Compound & Symmetry & Functional & Calculated minimum direct band gap [eV] \\
\hline
C$_2$BiO$_3$ & #12 & HSE06+D3 & 3.868 \\